Relaxed structures from a DFT study of randomly placed Ti atoms on Mo sites in Mo (Im-3m); 25.0 per 100 lattice sites

They can include metastable forms, forms that only their symmetry keeps from distorting, and reference structures, such as a clean host or a free molecule. Many lattices were held, and may come from another functional. Learned potentials proposed many of the starting structures, and made any amorphous part.

A periodic cell (150 Mo and 50 Ti atoms), relaxed in PBEsol with the lattice free:
200
Lattice="-3.1331 -6.2517 -12.5018 3.1163 -12.4955 6.2512 -14.049 -1.5723 4.6805" pbc="T T T"
Ti -4.714 -7.796 -10.968
Ti -3.147 -9.434 -9.371
Mo -3.153 -6.233 -9.353
Mo -6.235 -9.39 -9.348
Mo -6.251 -6.239 -9.35
Mo -4.694 -4.698 -7.861
Mo -1.586 -14.075 -7.839
Mo -7.841 -10.96 -7.83
Mo -4.712 -10.985 -7.819
Mo -1.585 -10.942 -7.819
Mo -14.029 -7.83 -7.825
Ti -10.94 -7.83 -7.83
Mo -7.848 -7.827 -7.84
Mo -4.667 -7.842 -7.839
Mo -6.269 -15.621 -6.274
Mo -3.123 -15.625 -6.263
Mo -12.526 -12.514 -6.265
Mo -9.392 -12.482 -6.276
Mo -6.251 -12.475 -6.301
Ti -15.615 -9.367 -6.262
Ti -6.273 -9.392 -6.263
Mo -3.142 -9.369 -6.272
Ti -6.259 -6.268 -6.28
Ti -3.116 -6.23 -6.253
Mo -3.11 -12.494 -6.248
Mo -12.508 -9.388 -6.25
Mo -9.363 -9.369 -6.242
Mo -12.503 -6.253 -6.241
Mo -9.362 -6.251 -6.248
Mo -7.803 -17.192 -4.696
Mo -4.698 -17.197 -4.708
Mo -1.577 -17.205 -4.693
Mo -14.062 -14.073 -4.676
Ti -7.784 -14.067 -4.716
Ti -4.734 -14.084 -4.704
Mo -1.588 -14.094 -4.726
Ti -10.956 -14.047 -4.716
Mo -14.056 -10.981 -4.722
Mo -10.945 -10.954 -4.713
Mo -7.817 -10.945 -4.697
Mo -4.694 -10.94 -4.675
Mo -1.567 -10.936 -4.697
Mo -14.055 -7.8 -4.733
Mo -10.912 -7.822 -4.723
Mo -7.809 -7.826 -4.657
Mo -1.569 -7.817 -4.727
Mo -7.826 -4.71 -4.686
Mo -1.537 -4.673 -4.681
Ti -4.677 -7.846 -4.634
Ti -4.688 -4.74 -4.602
Mo -6.264 -12.459 -3.161
Ti -3.097 -12.503 -3.162
Mo -0.014 -12.487 -3.165
Ti -15.558 -9.387 -3.161
Ti -12.518 -9.367 -3.161
Mo -15.594 -6.262 -3.168
Ti -12.528 -6.279 -3.161
Mo -9.351 -6.269 -3.167
Mo -9.41 -18.728 -3.123
Mo -6.248 -18.744 -3.096
Mo -12.506 -15.657 -3.148
Ti -9.395 -15.662 -3.086
Mo -6.275 -15.68 -3.136
Mo -3.114 -15.634 -3.121
Mo -0.031 -15.617 -3.106
Mo -12.486 -12.473 -3.14
Ti -9.389 -12.444 -3.109
Mo -9.384 -9.396 -3.134
Mo -6.262 -9.365 -3.135
Mo -3.09 -9.37 -3.121
Ti -3.065 -6.262 -3.081
Mo -6.24 -6.242 -3.082
Ti -6.26 -3.117 -3.144
Mo -3.149 -3.117 -3.134
Mo -10.954 -17.207 -1.56
Mo -7.8 -17.217 -1.562
Mo -4.708 -17.181 -1.598
Ti -14.072 -14.071 -1.598
Ti -4.778 -14.076 -1.609
Mo -10.976 -14.044 -1.574
Ti -7.744 -14.039 -1.557
Mo -1.551 -14.045 -1.593
Mo -10.927 -10.906 -1.567
Mo -7.793 -10.917 -1.556
Ti -4.731 -10.94 -1.571
Ti -1.534 -10.923 -1.56
Mo -14.08 -7.835 -1.555
Mo -7.806 -7.811 -1.557
Mo -4.695 -7.823 -1.558
Ti -10.864 -4.762 -1.613
Mo -14.121 -4.695 -1.583
Mo -7.806 -4.698 -1.551
Mo -14.075 -17.159 -1.543
Mo -14.056 -10.985 -1.547
Ti -10.878 -7.815 -1.533
Mo -1.524 -7.8 -1.546
Mo -4.668 -4.67 -1.544
Mo -1.543 -4.675 -1.546
Mo -1.587 -1.583 -1.549
Mo -12.501 -18.76 -0.036
Mo -6.262 -15.658 0.021
Mo -12.489 -15.636 0
Ti -9.394 -15.639 0.001
Ti -3.126 -15.619 0.019
Ti -0.032 -15.623 -0.018
Ti -3.094 -12.58 0.022
Mo -12.472 -12.512 -0.014
Mo -9.393 -12.509 0
Mo -6.27 -12.504 0.043
Mo -0.037 -12.529 -0.001
Mo -12.492 -9.373 -0.025
Mo -9.346 -9.396 0.017
Mo -0.031 -9.361 -0.014
Mo -6.25 -9.346 0.002
Ti -3.119 -9.324 0.032
Mo -6.225 -6.253 0.021
Mo -3.121 -6.254 -0.005
Ti -12.556 -6.204 -0.025
Mo -9.321 -6.226 0.011
Mo -0.013 -6.24 0.024
Mo -6.244 -3.154 -0.021
Ti -9.421 -3.125 0.028
Mo -3.112 -3.141 -0.019
Mo 0.013 -3.145 -0.013
Mo -10.985 -17.19 1.535
Mo -7.816 -14.044 1.536
Ti -14.029 -10.92 1.508
Mo -10.934 -10.948 1.523
Ti -10.91 -7.812 1.518
Mo -7.812 -7.814 1.544
Mo -1.572 -4.688 1.549
Mo -7.797 -17.195 1.554
Mo -10.955 -14.052 1.556
Mo -4.724 -14.051 1.585
Mo -1.555 -14.066 1.595
Mo 1.56 -14.036 1.55
Mo -7.804 -10.951 1.556
Ti -4.726 -10.941 1.591
Mo -1.551 -10.926 1.59
Mo -14.052 -7.827 1.574
Mo -4.688 -7.808 1.585
Mo -1.553 -7.797 1.582
Mo -14.084 -4.683 1.564
Mo -10.93 -4.724 1.578
Mo -7.795 -4.689 1.575
Mo -4.691 -4.668 1.571
Ti -4.674 -1.566 1.555
Ti -7.759 -1.549 1.588
Mo -12.473 -15.616 3.113
Ti -9.386 -15.632 3.091
Mo -6.246 -15.623 3.134
Mo -12.487 -12.498 3.134
Mo -9.382 -12.518 3.142
Mo -3.126 -12.525 3.103
Mo -0.01 -12.498 3.118
Mo -6.281 -9.369 3.137
Mo -3.142 -9.365 3.115
Mo -0.021 -9.355 3.122
Mo -12.489 -6.251 3.108
Mo -9.355 -6.258 3.138
Mo -6.243 -6.262 3.114
Mo -3.131 -6.252 3.105
Mo -0.015 -6.247 3.131
Mo -6.228 -3.16 3.135
Mo -12.497 -3.131 3.127
Mo -9.387 -3.142 3.103
Mo -6.275 -12.496 3.152
Ti -12.453 -9.379 3.156
Ti -9.376 -9.404 3.16
Mo -10.964 -14.076 4.665
Mo -7.791 -14.059 4.653
Ti -4.69 -14.023 4.728
Mo -1.589 -14.025 4.719
Mo -10.949 -10.95 4.668
Mo -7.77 -10.946 4.674
Mo -4.665 -10.939 4.691
Ti -1.573 -10.938 4.699
Mo 1.534 -10.935 4.698
Mo -10.945 -7.772 4.688
Mo -7.786 -7.8 4.684
Mo -4.681 -7.821 4.702
Mo -1.57 -7.848 4.69
Mo -10.917 -4.685 4.667
Mo -7.806 -4.681 4.675
Ti -9.355 -15.635 6.225
Ti -12.497 -12.487 6.228
Mo -0.007 -12.491 6.244
Mo -12.481 -9.412 6.235
Ti -9.395 -9.411 6.208
Mo -12.49 -6.266 6.233
Ti -9.393 -12.487 6.252
Mo -6.305 -12.501 6.262
Mo -3.141 -12.472 6.262
Mo -6.272 -9.397 6.257
Ti -10.982 -14.12 7.842
Mo -7.79 -14.07 7.826
Mo -10.965 -10.935 7.844
Mo -7.795 -10.918 7.813
Ti -9.37 -12.503 9.372
Mo -10.93 -14.056 10.915

A periodic cell (150 Mo and 50 Ti atoms), relaxed in PBEsol with the lattice free:
200
Lattice="0.0171 -6.2436 -12.4917 -12.4869 -6.2365 3.1365 -6.2537 12.5063 -6.2469" pbc="T T T"
Mo -6.256 6.256 -18.719
Ti -7.824 4.695 -17.13
Mo -6.223 -0.002 -15.593
Mo -15.585 0.055 -15.593
Mo -9.38 3.146 -15.584
Mo -6.195 3.12 -15.636
Mo -12.528 3.157 -15.61
Mo -6.237 6.297 -15.621
Mo -7.811 -1.551 -14.053
Mo -4.686 -1.565 -14.05
Ti -14.003 -1.54 -14.089
Mo -10.929 -1.534 -14.054
Mo -14.037 1.564 -14.071
Ti -10.91 1.568 -14.073
Mo -7.82 1.603 -14.071
Mo -17.175 -1.53 -14.049
Mo -17.18 1.603 -14.045
Mo -4.692 1.573 -14.036
Mo -10.896 4.693 -14.037
Ti -7.787 4.696 -14.043
Ti -4.734 4.7 -14.022
Mo -15.578 -6.206 -12.482
Ti -12.47 -6.221 -12.457
Mo -9.391 -6.21 -12.482
Ti -15.611 -3.125 -12.473
Mo -12.485 -3.143 -12.475
Mo -9.354 -3.109 -12.486
Mo -6.239 -3.103 -12.489
Mo -3.106 -3.146 -12.515
Ti -15.604 0.046 -12.477
Mo -12.504 0.01 -12.492
Mo -9.325 -0.022 -12.483
Ti -6.244 0.018 -12.484
Mo -3.125 0.008 -12.51
Mo -15.592 3.141 -12.486
Mo -9.36 3.126 -12.466
Mo -6.219 3.091 -12.469
Ti -12.536 3.161 -12.491
Mo -9.392 6.308 -12.527
Mo -6.225 6.269 -12.5
Ti -10.891 1.508 -10.964
Ti -10.877 4.738 -10.954
Ti -7.79 4.748 -10.957
Mo -14.037 -7.805 -10.889
Mo -10.9 -7.809 -10.914
Ti -7.819 -7.769 -10.929
Mo -4.667 -7.81 -10.916
Mo -14.052 -4.684 -10.907
Mo -10.903 -4.664 -10.945
Mo -7.787 -4.684 -10.926
Mo -4.671 -4.675 -10.919
Mo -1.543 -4.698 -10.925
Mo -7.799 -1.576 -10.933
Ti -4.618 -1.591 -10.937
Ti -1.583 -1.58 -10.924
Mo -14.035 -1.542 -10.914
Mo -10.913 -1.535 -10.936
Mo -17.2 1.584 -10.897
Mo -14.057 1.578 -10.931
Mo -7.803 1.6 -10.935
Mo -4.653 1.579 -10.915
Mo -14.042 4.749 -10.905
Mo -4.698 4.715 -10.948
Ti -7.792 7.786 -10.948
Mo -12.481 -6.202 -9.367
Mo -6.232 -6.221 -9.362
Mo -3.146 -6.237 -9.381
Ti -12.474 -3.11 -9.357
Mo -9.378 -3.12 -9.364
Mo -6.259 -3.114 -9.359
Mo -15.582 0.022 -9.379
Mo -12.484 -0.027 -9.359
Mo -9.324 -0.005 -9.353
Mo -3.107 0.042 -9.364
Mo -15.592 3.143 -9.394
Ti -12.522 3.114 -9.405
Mo -3.127 3.136 -9.37
Mo -12.472 6.246 -9.374
Mo -12.477 -9.343 -9.342
Mo -9.376 -9.331 -9.344
Mo -9.356 -6.218 -9.343
Mo -15.572 -3.12 -9.346
Mo -3.126 -3.147 -9.344
Ti -6.238 0.007 -9.343
Ti -9.311 3.131 -9.312
Mo -6.229 3.106 -9.349
Mo -9.348 6.253 -9.342
Mo -6.221 6.25 -9.338
Ti -6.299 9.424 -9.309
Mo -10.934 -7.818 -7.815
Mo -7.802 -7.809 -7.836
Mo -14.05 -4.681 -7.799
Mo -10.904 -4.66 -7.822
Mo -7.76 -4.678 -7.812
Mo -4.687 -4.702 -7.818
Mo -1.562 -4.689 -7.807
Mo -7.819 -1.554 -7.816
Mo -4.657 -1.57 -7.829
Ti -1.54 -1.554 -7.82
Mo -14.053 -1.541 -7.791
Mo -10.933 -1.52 -7.811
Ti -10.936 1.541 -7.762
Ti -17.174 1.583 -7.806
Mo -14.065 1.582 -7.8
Mo -7.809 1.589 -7.773
Mo -4.648 1.586 -7.797
Mo -17.177 4.714 -7.786
Ti -14.056 4.694 -7.798
Mo -10.94 4.725 -7.803
Mo -7.792 4.708 -7.808
Mo -4.674 4.688 -7.827
Ti -10.907 7.809 -7.803
Mo -7.844 7.817 -7.827
Ti -9.376 -6.266 -6.269
Ti -12.414 -6.216 -6.271
Mo -6.263 -6.245 -6.263
Ti -9.347 -3.091 -6.288
Ti -3.176 -3.125 -6.257
Ti -6.252 0.024 -6.259
Mo -3.101 3.114 -6.26
Mo -15.602 3.186 -6.26
Ti -15.601 6.328 -6.252
Ti -6.241 6.27 -6.256
Mo -9.382 9.405 -6.263
Ti -6.255 9.365 -6.276
Mo -12.454 -9.346 -6.231
Mo -12.484 -3.11 -6.235
Mo -6.236 -3.08 -6.24
Mo -15.557 -0.008 -6.242
Mo -12.476 0.008 -6.222
Mo -9.355 -0.016 -6.226
Mo -3.167 0.002 -6.236
Mo -12.476 3.131 -6.24
Mo -9.358 3.122 -6.229
Mo -6.247 3.129 -6.244
Mo -9.341 6.221 -6.245
Mo -12.514 6.27 -6.241
Ti -17.096 1.616 -4.761
Mo -10.931 -7.806 -4.659
Mo -14.029 -4.683 -4.67
Ti -7.768 -4.662 -4.658
Mo -4.69 -4.702 -4.663
Mo -7.798 -1.558 -4.656
Mo -4.674 -1.558 -4.675
Mo -14.036 -1.543 -4.677
Mo -10.918 -1.538 -4.678
Ti -1.555 -1.522 -4.713
Mo -1.563 1.548 -4.67
Mo -14.044 1.597 -4.696
Mo -10.941 1.581 -4.678
Mo -7.826 1.582 -4.653
Mo -4.701 1.574 -4.673
Mo -14.042 4.705 -4.678
Mo -10.934 4.697 -4.676
Mo -7.813 4.699 -4.671
Ti -4.694 4.666 -4.667
Ti -10.904 7.792 -4.653
Mo -4.702 7.791 -4.673
Mo -14.058 7.853 -4.678
Ti -10.869 -4.662 -4.615
Ti -17.139 4.751 -4.645
Ti -7.87 7.835 -4.643
Mo -6.241 0.003 -3.157
Mo -12.462 -9.329 -3.119
Mo -12.487 -6.187 -3.122
Mo -9.361 -6.24 -3.088
Ti -12.48 -3.099 -3.091
Mo -9.381 -3.081 -3.116
Mo -6.234 -3.11 -3.097
Mo -3.114 -3.107 -3.135
Ti -15.609 0.017 -3.133
Mo -12.493 0.009 -3.105
Mo -9.375 0.034 -3.118
Mo -3.132 0.018 -3.104
Mo -15.61 3.118 -3.076
Mo -12.469 3.127 -3.131
Mo -9.359 3.125 -3.111
Mo -6.251 3.111 -3.107
Ti -3.136 3.085 -3.086
Mo -12.489 6.243 -3.136
Mo -9.362 6.21 -3.103
Mo -7.769 -4.671 -1.597
Mo -4.698 -1.584 -1.565
Ti -7.837 -1.522 -1.564
Mo -14.038 1.585 -1.563
Mo -10.907 1.585 -1.564
Mo -10.922 -4.658 -1.533
Ti -14.069 -1.559 -1.525
Mo -10.918 -1.539 -1.541
Mo -1.577 -1.537 -1.548
Mo -4.686 1.534 -1.531
Mo -7.793 1.574 -1.545
Mo -1.554 1.556 -1.539
Mo -12.479 -6.232 0.005
Mo -12.51 -3.094 0.017
Mo -9.363 -3.129 0.016
Ti -6.244 -3.115 0.018
Mo -6.232 0.017 0.001
Mo -3.129 0 0.001
Ti -10.959 -4.66 1.603

A periodic cell (150 Mo and 50 Ti atoms), relaxed in PBEsol with the lattice free:
200
Lattice="-0.0098 12.5068 6.2648 -0.0064 6.2384 -12.4993 -15.6038 0.013 -0.0015" pbc="T T T"
Ti -15.6 6.287 -12.462
Mo -9.406 6.263 -12.486
Mo -3.08 6.273 -12.478
Ti -4.732 7.771 -10.951
Mo -14.004 7.846 -10.92
Mo -10.914 7.799 -10.926
Mo -7.799 7.799 -10.929
Mo -1.568 7.805 -10.908
Ti -15.599 6.255 -9.441
Mo -12.495 6.276 -9.381
Mo -9.351 6.252 -9.365
Mo -3.13 6.265 -9.367
Mo -12.481 9.384 -9.381
Mo -9.37 9.37 -9.385
Ti -3.105 9.41 -9.367
Mo -0.017 9.397 -9.361
Mo -6.259 6.233 -9.341
Mo -6.264 9.356 -9.345
Mo -14.044 4.683 -7.81
Ti -10.937 4.691 -7.797
Mo -7.798 4.697 -7.816
Mo -4.678 4.675 -7.823
Ti -1.591 4.665 -7.808
Ti -14.023 7.8 -7.807
Mo -10.936 7.81 -7.806
Mo -7.809 7.815 -7.813
Mo -4.683 7.79 -7.816
Ti -1.567 7.781 -7.776
Mo -14.006 10.919 -7.818
Ti -10.898 10.924 -7.835
Mo -7.822 10.937 -7.813
Mo -4.713 10.927 -7.79
Mo -1.554 10.937 -7.754
Mo -14.047 14.085 -7.763
Mo -10.907 14.058 -7.835
Mo -7.802 14.066 -7.816
Mo -4.693 14.07 -7.769
Ti -1.561 14.066 -7.686
Mo -6.235 3.146 -6.265
Mo -3.11 9.369 -6.254
Mo -15.584 12.485 -6.254
Mo -6.267 12.486 -6.27
Mo -3.122 12.484 -6.259
Mo -12.492 15.633 -6.278
Mo -3.139 3.124 -6.231
Mo -0.02 3.116 -6.206
Mo -12.545 3.155 -6.23
Mo -3.155 6.244 -6.22
Mo -15.605 6.261 -6.21
Mo -12.48 6.283 -6.24
Mo -9.34 6.27 -6.24
Mo -6.253 6.259 -6.245
Ti -15.601 9.413 -6.21
Mo -12.496 9.405 -6.234
Mo -9.361 9.377 -6.232
Mo -6.241 9.367 -6.239
Ti -12.472 12.523 -6.232
Mo -9.378 12.504 -6.226
Mo -9.376 15.614 -6.235
Mo -6.266 15.59 -6.235
Mo -3.154 15.625 -6.228
Mo -15.608 15.664 -6.225
Mo -6.276 18.719 -6.177
Mo -14.041 4.685 -4.698
Ti -10.94 4.677 -4.698
Mo -7.833 4.689 -4.706
Mo -4.666 4.706 -4.715
Mo -1.56 4.67 -4.723
Mo -14.022 7.806 -4.699
Mo -10.927 7.787 -4.686
Mo -7.809 7.805 -4.705
Mo -4.687 7.83 -4.701
Mo -1.571 7.817 -4.664
Mo -10.914 10.914 -4.733
Mo -7.764 10.93 -4.712
Ti -4.665 10.945 -4.677
Mo -10.936 14.119 -4.704
Mo -7.771 14.054 -4.703
Ti -4.678 14.062 -4.665
Mo -1.578 14.06 -4.653
Mo -14.03 17.175 -4.673
Ti -10.947 17.227 -4.669
Mo -7.817 17.191 -4.698
Mo -4.694 17.182 -4.694
Mo -1.592 17.162 -4.666
Mo -14.081 10.951 -4.649
Mo -1.592 10.958 -4.643
Ti -14.103 14.119 -4.635
Ti -12.428 12.466 -3.182
Mo -12.534 3.117 -3.095
Mo -3.11 3.144 -3.096
Mo -0.023 3.137 -3.1
Mo -9.346 3.159 -3.079
Ti -6.226 3.224 -3.123
Ti -15.606 6.241 -3.132
Mo -6.242 6.246 -3.124
Mo -12.52 6.275 -3.125
Mo -9.363 6.309 -3.127
Mo -3.127 6.257 -3.119
Mo -15.594 9.363 -3.149
Mo -12.458 9.388 -3.117
Ti -9.37 9.403 -3.136
Mo -6.269 9.368 -3.1
Mo -3.125 9.382 -3.123
Ti -9.38 12.483 -3.107
Mo -6.283 12.5 -3.125
Mo -3.131 12.495 -3.103
Mo -0.022 12.484 -3.108
Mo -12.489 15.65 -3.138
Ti -9.324 15.582 -3.136
Mo -6.278 15.627 -3.102
Mo -3.163 15.635 -3.11
Mo -0.026 15.675 -3.11
Ti -7.786 1.515 -1.564
Ti -4.696 1.504 -1.564
Mo -1.575 1.535 -1.579
Mo -14.037 1.591 -1.557
Mo -10.919 1.573 -1.585
Mo -14.026 4.698 -1.557
Ti -10.946 4.709 -1.591
Mo -7.844 4.689 -1.56
Mo -4.709 4.684 -1.569
Mo -1.548 4.694 -1.598
Mo -14.047 7.84 -1.568
Mo -10.934 7.788 -1.557
Mo -7.816 7.793 -1.568
Mo -4.679 7.82 -1.596
Mo -7.783 10.927 -1.57
Mo -4.665 10.944 -1.567
Mo -1.569 10.943 -1.554
Ti -14.06 14.097 -1.56
Ti -1.577 14.087 -1.557
Ti -1.57 7.856 -1.543
Ti -14.07 10.925 -1.544
Mo -10.976 10.908 -1.54
Ti -11.015 14.135 -1.479
Mo -7.786 14.075 -1.529
Mo -4.673 14.064 -1.548
Mo -12.509 0.023 -0.015
Mo -12.499 3.139 0.016
Ti -9.386 3.126 0.03
Mo -0.018 3.114 0.016
Mo -6.282 3.155 -0.014
Ti -3.063 3.159 0.002
Mo -15.604 6.236 -0.01
Mo -9.369 6.246 0
Ti -3.167 6.193 -0.024
Mo -12.488 6.265 0.005
Mo -6.26 6.296 -0.015
Mo -12.476 9.349 0.01
Mo -15.597 9.424 0.018
Mo -9.365 9.389 -0.018
Ti -6.278 9.376 -0.011
Mo -3.172 9.374 0.01
Mo -12.5 12.466 0.046
Ti -9.366 12.451 -0.037
Mo -6.286 12.486 -0.044
Mo -3.112 12.503 0.005
Mo -9.339 15.626 -0.008
Ti -0.042 12.488 0.087
Ti -1.517 7.836 1.418
Mo -14.021 7.807 1.547
Mo -4.726 7.817 1.545
Mo -14.029 4.696 1.556
Mo -10.939 4.709 1.573
Mo -7.813 4.692 1.578
Ti -4.798 4.66 1.568
Mo -1.522 4.713 1.554
Mo -10.927 7.84 1.552
Mo -7.847 7.798 1.574
Mo -14.032 10.945 1.571
Mo -1.593 10.937 1.592
Mo -10.929 10.953 1.603
Mo -7.793 10.957 1.608
Ti -4.701 11.006 1.589
Ti -4.695 14.049 1.579
Mo -14.045 14.092 1.588
Ti -10.936 14.101 1.573
Ti -7.817 14.076 1.602
Mo -1.599 14.065 1.582
Mo -6.248 6.247 3.126
Ti -3.128 6.24 3.121
Ti -15.581 6.254 3.124
Mo -12.492 6.276 3.136
Mo -9.357 6.263 3.125
Mo -6.252 9.334 3.1
Ti -3.132 9.305 3.096
Ti -15.567 9.39 3.134
Mo -12.496 9.404 3.119
Mo -9.386 9.364 3.124
Mo -9.408 12.473 3.115
Mo -6.272 12.502 3.111
Mo -3.082 12.497 3.126
Mo -15.59 12.52 3.159
Mo -12.497 12.513 3.163
Mo -10.91 10.949 4.721
Mo -14.037 10.979 4.699
Ti -7.791 10.956 4.704
Ti -4.714 10.986 4.688
Ti -1.604 10.927 4.752
